Computed values

With r2SCAN, we obtain for a freestanding sheet of TlOCl an electron affinity of 6.42 eV. With rVV10, we obtain for a freestanding sheet of ordered PtSe₁.₅Te₀.₅ (P2₁/m, No. 11) (thickness 1 layer) an electron affinity of 5.04 eV. With BLYP, we obtain for ordered ZnSe₀.₆Te₀.₄(112̄0) surface (R3m, No. 160) (film 8.2 angstroms in thickness) an electron affinity of 3.55 eV. With PBEsol, we obtain for HfPt₂O₆(101̄1) surface (P3̄1m, No. 162) (film 12.5 angstroms in thickness) an electron affinity of 5.81 eV. With PBEsol, we obtain for HgGaSbTe(112̄0) surface (R3m, No. 160) (film 4.4 angstroms in thickness) an electron affinity of 3.85 eV. With HISS, we obtain for YHOSe(100) surface (P2₁/m, No. 11) (film 20.6 angstroms in thickness) an electron affinity of 2.48 eV. With TASK, we obtain for a sheet of SbSeCl (R-3m) (2 layers) an electron affinity of 3.90 eV. With PBEsol, we obtain for K₄ThO₄(010) surface (C2/m, No. 12) (film 7.5 angstroms in thickness) an electron affinity of 1.35 eV. With HSE06, we obtain for ordered Mg₀.₄Cd₀.₂Zn₀.₄S(100) surface (I4̄m2, No. 119) (film 5.9 angstroms in thickness) an electron affinity of 3.23 eV. With HSE06, we obtain for the (11-20) surface of LaNiO6I (P312) (5.2 Å film) an electron affinity of 4.76 eV. Calculations on ordered Mg₀.₄Cd₀.₆Se₀.₄Te₀.₆(010) surface (Imm2, No. 44) (film 4.5 angstroms in thickness) with LDA yield an electron affinity of 3.67 eV. Calculations on a freestanding sheet of Ca₂CdI₆ (P3̄1m, No. 162) (2L) with rVV10 yield an electron affinity of 4.19 eV. With PBEsol+D3(BJ), we obtain for Ag₂Se(010) surface (Pnma, No. 62) (film 4.8 angstroms in thickness) an electron affinity of 3.49 eV. Calculations on NaBeP(112̄0) surface (P6₃/mmc, No. 194) (film 9.2 angstroms in thickness) with r2SCAN yield an electron affinity of 2.76 eV. With PBEsol, we obtain for YWN₃(001) surface (C2/c, No. 15) (film 11.6 angstroms in thickness) an electron affinity of 4.02 eV. With PBEsol, we obtain for Pb₂HgF₆(001) surface (Immm, No. 71) (film 12.2 angstroms in thickness) an electron affinity of 3.46 eV.